Computed values

- amorphous InGaZnO4 of low density (4.75 g/cm³), Zn atom (bonded to 4 O; 3.73 Å from the defect) at interstitial H (charge -1; as H on metal; nearest metals In at 1.7 Å, Ga at 2.8 Å, Ga at 3.5 Å and Zn at 3.7 Å): LAK on r2SCAN geometries (remark: such values missed their lab check; a learned potential made the glass; usually not the lowest form at this charge) zinc-67 quadrupolar coupling C_Q 44.7 MHz
- amorphous mixed oxide of indium, gallium and zinc in the atomic proportions 1:3:6, Zn atom (neighbours O at 1.96, 2.03, 2.21 and 2.27 Å; H at 1.63 Å; nearest metal Ga at 3.06 Å; 1.63 Å from the defect) at interstitial H (charge -1; as H on metal; nearest metals Zn at 1.6 Å, Zn at 1.7 Å, Ga at 2.3 Å, Zn at 2.8 Å and In at 3.1 Å): LAK on r2SCAN geometries (remark: such values missed their lab check; a learned potential made the glass; usually not the lowest form at this charge) zinc-67 quadrupolar coupling C_Q 15.6 MHz, EFG asymmetry parameter η 0.74
- a-InZnO (In:Zn = 1:3), Zn atom (bonded to 5 O; to 4 O without the defect; 3.70 Å from the defect) at interstitial H (charge -1; as H on metal; nearest metals Zn at 1.6 Å, Zn at 1.9 Å, In at 2.7 Å, Zn at 2.9 Å and Zn at 2.9 Å): DFT (r2SCAN) (remark: such values missed their lab check; a learned potential made the glass; usually not the lowest form at this charge; includes a lasting rearrangement of the glass) zinc-67 quadrupolar coupling C_Q -23.3 MHz, EFG asymmetry parameter η 0.41
- amorphous In-Ga-Zn oxide (In:Ga:Zn = 2:1:1), Zn atom (bonded to 4 O at 1.91 to 2.01 Å), defect-free, quenched sample 1: LAK on r2SCAN geometries (remark: such values missed their lab check; a learned potential made the glass; the sign means little, as η is near 1) zinc-67 quadrupolar coupling C_Q -8.5 MHz
- amorphous mixed oxide of indium, gallium and zinc in the atomic proportions 3:1:2, Zn atom (bonded to 5 O at 2.03 to 2.36 Å), defect-free quenched configuration #6: DFT (r2SCAN) (remark: such values missed their lab check; a learned potential made the glass) zinc-67 quadrupolar coupling C_Q -11.4 MHz, EFG asymmetry parameter η 0.54
- a-GaZnO (Ga:Zn = 1:5), Zn atom (bonded to 4 O; 3.67 Å from the defect) at an O vacancy holding one H (charge +1; as H on metal; the missing O was bonded to 2 Ga and 1 Zn; nearest metals Ga at 1.7 Å, Zn at 1.8 Å, Ga at 3.0 Å, Zn at 3.5 Å and Zn at 3.5 Å): LAK on r2SCAN geometries (remark: such values missed their lab check; a learned potential made the glass; includes a lasting rearrangement of the glass) zinc-67 quadrupolar coupling C_Q 33.3 MHz